{"formula": "GaxFe1−xN (x = 0.5)", "sg": "F-43m", "case": "random solid solution", "xc": "r²SCAN", "net spin magnetic moment per atom [μB/atom]": 0.00}
{"formula": "GdxBi1−xVO4 (x = 0.875)", "sg": "I41/amd", "case": "random solid solution", "xc": "r²SCAN", "net spin magnetic moment per atom [μB/atom]": 0.00}
{"formula": "VInO3", "sg": "C2/c", "case": "random solid solution", "xc": "r2SCAN+U", "net spin magnetic moment per atom [μB/atom]": 0.00}
{"formula": "NixMn1−xTiO3 (x = 0.75)", "sg": "R-3", "case": "random solid solution", "xc": "r2SCAN+U", "net spin magnetic moment per atom [μB/atom]": 0.00}
{"formula": "NixCo1−xO (x = 0.75)", "sg": "Fm-3m", "case": "random solid solution", "xc": "r2SCAN+U", "net spin magnetic moment per atom [μB/atom]": 0.00}
{"formula": "Ni0.625Cr0.375O", "sg": "Fm-3m", "case": "random alloy", "xc": "r2SCAN+U", "remark": "The cell didn't keep the structure that is given, since it was strained by 9%, so its values are those of a distorted form", "net spin magnetic moment per atom [μB/atom]": 0.00, "volume expansion relative to Vegard's rule [%]": -1.0}
{"formula": "NixCo1−xO (x = 0.625)", "sg": "Fm-3m", "case": "random solid solution", "xc": "r2SCAN+U", "net spin magnetic moment per atom [μB/atom]": 0.00}
{"formula": "VFeO3", "sg": "R-3c", "case": "random solid solution", "xc": "r2SCAN+U", "net spin magnetic moment per atom [μB/atom]": 0.00}
{"formula": "GdxSc1−xAlO3 (x = 0.125)", "sg": "Pnma", "case": "random solid solution", "xc": "r²SCAN", "net spin magnetic moment per atom [μB/atom]": 0.00}
{"formula": "ScxCr1−xN (x = 0.25)", "sg": "Fm-3m", "case": "random solid solution", "xc": "r²SCAN", "net spin magnetic moment per atom [μB/atom]": 0.00}
{"formula": "GdxBi1−xVO4 (x = 0.625)", "sg": "I41/amd", "case": "random solid solution", "xc": "r²SCAN", "net spin magnetic moment per atom [μB/atom]": 0.00}
{"formula": "(NixMg1−x)2V2O7 (x = 0.125)", "sg": "P21/c", "case": "random solid solution", "xc": "r2SCAN+U", "net spin magnetic moment per atom [μB/atom]": 0.00}
{"formula": "LuxGd1−xTaO4 (x = 0.375)", "sg": "P2/c", "case": "random solid solution", "xc": "r²SCAN", "net spin magnetic moment per atom [μB/atom]": 0.00}
{"formula": "Zn0.625Ni0.375O", "sg": "P63mc", "case": "random alloy", "xc": "r²SCAN", "net spin magnetic moment per atom [μB/atom]": 0.00}
{"formula": "GdxSc1−xAlO3 (x = 0.375)", "sg": "Pnma", "case": "random solid solution", "xc": "r²SCAN", "net spin magnetic moment per atom [μB/atom]": 0.00}